Computed values

* Ca4PBiBrCl (P2/m): r2SCAN+D3(BJ)-ATM hole eff. mass (directional harmonic avg.) 0.452 m_0, Γ-point frequency of the computational cell's topmost phonon branch 263.6 cm^-1
* Ca3AlGaAs4 (C2): MGGAC hole eff. mass (directional harmonic avg.) 0.335 m_0